Computed values

| Crystal | Space group | Case | Theory | Remark | Result |
|---|---|---|---|---|---|
| tungsten molybdenum oxide WMo2O9 | P21/m | - | hybrid DFT (HSE06) | - | calculated min. direct gap 3.39 eV |
| monoclinic YBO3 | - | - | DFT (r2SCAN) | - | mass per unit volume 4.50 g/cm^3; decomposition energy (negative if stable) -83 meV/atom; crystal binding energy relative to isolated atoms 7.14 eV atom⁻¹ |
| scandium gallium oxide ScGaO3 | R-3 | - | DFT (r2SCAN) | - | V/N 10.6 Å³/atom |
| thallium aluminum iodide TlAlI4 | P21/m | - | hybrid DFT (HSE06) | - | calculated electronic band gap 3.68 eV |
| thallium lead chloride Tl2Pb3Cl12 | P-3 | - | G0W0@r²SCAN | - | calculated G0W0 band gap 3.69 eV |
| arsenic-doped CdTe containing 20 mol% ZnTe, with a dopant concentration of 10^17.4 cm⁻³, grown at 420 °C and anion share 0.2 | - | - | r²SCAN | in holes, at the solubility limit | log10 doping limit (cm⁻³) 18.98 |
| BaSi | I41/amd | (001) surface | DFT-PBE | - | surface energy 0.19 J/m^2 |
| Hf4CP | R3m | (01-12) surface | DFT (r2SCAN) | - | surface energy 1.83 J/m^2 |
| TiN-gated AlN/GaN heterostructure (ε = +0%, barrier thickness 8 ML, In at channel plane 6) | - | - | LDA | planes in order from the GaN | sheet density 18.4 10¹²/cm²; average potential barrier height 1.83 eV; smallest buckling of any nitride plane 0.55 Å; depth of the channel electron gas 11.5 Å; energy spacing of the quantised sub-bands 0.698 eV |
| strontium copper carbide SrCuC | C2/m | (201) face | DFT (r2SCAN) | - | vacuum work function 2.98 eV |
| ATO-framework SiO2 at T = 360 K and P = 6 bar | - | - | PBE-D3(BJ) | - | energy relative to quartz 8.5 kJ/mol per T |
| YPt2 | Fd-3m | (100) surface | DFT-PBE | - | vacuum work function 3.55 eV |
| Na2ZrCl6 | R-3 | - | r²SCAN+rVV10 | - | V/N 25.4 Å³/atom |
| Ba2SiSe4 | P21/m | - | hybrid DFT (HSE06) | - | calculated electronic band gap 3.26 eV |
| intermetallic Hf2Ti2MoSn3 | C2/m | - | DFT (r2SCAN) | the magnetic order is undecided | maximum on-site magnetic moment 0.49 Bohr magnetons; saturation magnetisation μ_0M_s 0.04 T; modulus of the electron spin polarization P(EF) 5 %; energy advantage of parallel spin alignment over the best alternative arrangement -0.2 meV per magnetic atom |
| scandium tantalum nitride Sc3TaN4 | Pm-3m | - | DFT (r2SCAN) | - | area-weighted mean surface energy from the Wulff construction 1.48 J/m^2; flatness of the crystal's equilibrium form 1; elongation ratio of the Wulff shape 1; E_f of a 5 nm nanoparticle -1.824 eV atom⁻¹ |